First-principles data

Within r2SCAN, the V_{N}-As_{N} complex in GaN (spin magnetic moments of 1 and 0 μB in charge states 0 and -1, respectively) (remark: such values missed their lab check) is found to have a spectral width of the emission at T = 0 K (h⁺ capture, initial q = -1) of 0.37 eV.

The etch step (*GeH)(*Si)2SiH + Cl2(g) → (*GeH)(*Si)SiHCl + *SiCl (Cl2 breaking the Si-Si back bond) on (2×1)-reconstructed Si0.5Ge0.5(100) surface with each dimer atom terminated by one hydrogen atom (silicon atom with starting bonds of 1.49 Å to hydrogen, 2.35 and 2.36 Å to silicon and 2.46 Å to germanium, losing the 2.36 Å bond, 1.22 nm² simulation cell) was studied in r²SCAN+rVV10 (remark: one random arrangement of the alloy), where its zero-point contribution to the adsorption energy of the reactant equals 0.02 eV and its zero-point term in the energy of reaction, referenced to the separated reactants equals 0.04 eV.

MgZnO2 in space group Pmc2₁ doped to 1.3×10²¹ cm⁻³ with Ta on the Mg sublattice (6.25% of sites) (ordered alloy, periodic array of neutral dopants, at the undoped r2SCAN lattice, site symmetry 1, no spin-orbit coupling) was studied in r2SCAN (remark: not checked against measurements; another form is close in energy, and other methods may prefer it; the conduction band edge is ill-defined), where its change in energy on doping of the lowest level arising from the conduction band edge splitting equals -0.837 eV, its spectral weight of the lowest CBM-derived level equals 47 %, its doping-induced shift of the second-lowest level of the split conduction band edge equals 0.535 eV and its spectral weight of the second-lowest sublevel of the split CBM equals 47 %.

tetragonal Fe-doped BaTiO3 with the Fe_Ti–V_O pair sitting at its 180° (100) domain wall (pseudomorphic to SrTiO3 in a and b, two-site defect carrying charge +1 at (0.5, 0.5, 0.5) and (0, 0.5, 0.5) in the high-symmetry nonpolar cell, 1 per 65 Å² of DW, motion in the flat-wall approximation) was studied in r²SCAN on r²SCAN+rVV10 geometries (remark: not checked against measurements), where its intrinsic domain-wall motion barrier (no defect) for the same wall area equals 0.337 eV.